DFT results

When a surface O atom (bonded to H and 2 Al; donating an H bond to O; 3.0 Å below the adsorbate-free surface's top heavy atom) beside reacted F2 (split into 2 × F (on Al)) on amorphous Al2O3 with 7.2 OH groups/nm² (θ = 0.90 nm⁻²) is calculated with r2SCAN+rVV10 (remark: one small patch, and a learned potential made the glass; the surface is metastable, as it has a lower form; other products may be lower), the bond distance R(O–H) is 1.00 Å, the d_min(O–Al) is 1.78 Å, the maximum bond distance r_max(O–Al) is 1.81 Å and the length of the hydrogen bond donated to oxygen, measured between H and the acceptor is 1.64 Å.

When SrTiO3 perovskite ((110) epitaxy on SrIrO3, misfit fully accommodated elastically, film symmetry Cc) is calculated with PBEsol (remark: not checked against measurements), the lowest Γ-point optical phonon frequency (20-atom cell, no LO-TO splitting) is 34 cm^-1 and the ω_max(Γ) (optical modes, 20-atom cell, no LO-TO splitting) is 811 cm^-1.

When B on Si's site in 4H-SiC (P63mc) (4H polytype, charge 0, spin 1/2, on the hexagonal site of Si, about Cs symmetry, nucleus: C with 4 Si at 1.89 Å, 2.96 Å from the atom with the most spin, mean of 2 alike) is calculated with DD-PBE0 on HSE06 geometries, the carbon-13 contact hyperfine coupling is 11.2 MHz, the ¹³C anisotropic hyperfine parameter b (A∥ = a + 2b) is 5.59 MHz and the spin-up minus spin-down electron count in the atom's Voronoi cell is 0.050 electrons.

We ran r2SCAN+rVV10 on an unsupported (101) slab of rutile TiO2 (space group P42/mnm) containing 6 cation layers (2×1 slab model with a 50 Å² cross section, 2 HCl added to each of its two faces) (remark: not checked against measurements) and found that its ⟨M–OH⟩ bond length for surface OH shared by 2 metal centers is 2.01 Å and its average Bader charge on surface OH groups coordinated to 2 metal atoms is -0.64 e.

When the reaction CH3CH(CH2)NCHCNC(CH2)CH3* → CH3CH(CH2)NCHCNC(CH2)CH2* + H* on Ni-terminated δ-Ni2Si(100) (axes b < a < c) is calculated with rev-vdW-DF2 (remark: this method missed its lab check), the Ea from the adsorbed reactant is 0.89 eV.

We ran scalar-relativistic r2SCAN on the isolated neutral Li–F diatomic system (lowest unrestricted SCF solution located) and found that its expectation value of the total spin-squared operator S² at r = 0.25 Å is 0.00, its expectation value of the total spin-squared operator S² at r = 0.3 Å is 0.00, its expectation value of the total spin-squared operator S² at r = 0.35 Å is 0.00, its expectation value of the total spin-squared operator S² at r = 0.4 Å is 0.00, its expectation value of the total spin-squared operator S² at r = 0.45 Å is 0.00 and its expectation value of the total spin-squared operator S² at r = 0.5 Å is 0.00.

We ran one-shot HSE06 on r2SCAN+rVV10 orbitals and geometries on an unsupported (110) slab of rutile SnO2 (space group P42/mnm) containing 4 cation layers (2×1 slab model with a 43 Å² cross section, 1 NH3 added to each of its two faces) (remark: this method missed its lab check; sensitive to the arrangement of H; the k-mesh can miss a band edge) and found that its depth of the bulk valence band maximum below the average of the two surface vacuum levels is 7.21 eV.

We ran rev-vdW-DF2 on the dissociation of cyclo[CH(SiH2)CHCHCHCH]* into cyclo[CH(SiH)CHCHCHCH]* and H* on the Si-terminated PtSi(011) surface (axes b < a < c) (remark: not checked against measurements) and found that its reaction energy at infinite separation of the adsorbed species is -0.21 eV.